First-principles data

SrSn2Se3 [P-3m1], neutral Sr interstitial, 24-atom cell, from the pure elements by DFT (PBEsol) → formation energy -0.58 eV